compound, space group, case, functional, remark, result
tetragonal Ba₂PbHf₃O₉, P4/mmm, -0.75% biaxial strain in the (110) plane, PBE, doubtful, orientationally averaged effective hole mass (harmonic average) 1.441 m_e
NaAg2Br2I, P3m1, -, PBE, -, orientationally averaged effective hole mass (harmonic average) 0.797 m_e
monoclinic silver phosphate, C2/c, -, LDA, -, orientationally averaged effective hole mass (harmonic average) 1.562 m_e
marcasite iron disulfide, Pnnm, +1% biaxial strain in the (001) plane, PBEsol, doubtful, orientationally averaged effective hole mass (harmonic average) 0.856 m_e
rhombohedral InAl₃O₆, R3, -, BLYP, -, orientationally averaged effective hole mass (harmonic average) 2.371 m_e
Rb2SeCl3I3, R3m, at 4 GPa, PBE+D3(BJ), -, orientationally averaged effective hole mass (harmonic average) 0.797 m_e
orthorhombic Mg₇PbSe₆Te₂, Amm2, -, LDA, -, orientationally averaged effective hole mass (harmonic average) 1.806 m_e
cubic lead titanate, -, -, r2SCAN, -, orientationally averaged effective hole mass (harmonic average) 0.451 m_e
rhombohedral B₄N₃P, R-3m, +1.5% shear strain between [1-100] and [11-20], GFN1-xTB (tight binding), doubtful, orientationally averaged effective hole mass (harmonic average) 5.507 m_e
trigonal HfSnS₂Se₂, P3m1, -, r2SCAN, -, orientationally averaged effective hole mass (harmonic average) 0.346 m_e
triclinic In₂Ge₄O₁₁, P-1, -, r²SCAN+rVV10, doubtful, orientationally averaged effective hole mass (harmonic average) 6.439 m_e
orthorhombic titanium orthosilicate, Cmmm, -, PBEsol+U, -, orientationally averaged effective hole mass (harmonic average) 1.599 m_e
monoclinic Sn₂GeSiO₈, C2/m, -, PBEsol, -, orientationally averaged effective hole mass (harmonic average) 1.393 m_e; relative energy E_rel (reference: P2/m ordering) -14.19 meV/atom
tetragonal ScSi₂TaO₈, I-4m2, -0.75% biaxial strain in the (110) plane, PBEsol, doubtful, orientationally averaged effective hole mass (harmonic average) 2.266 m_e
orthorhombic Sr₂ZrSnO₆, Pmm2, -, PBE, doubtful, orientationally averaged effective hole mass (harmonic average) 1.405 m_e
InGa3O6, Cm, "-3% uniaxial strain along [100], other dimensions held", GLLB-SC, -, orientationally averaged effective hole mass (harmonic average) 3.550 m_e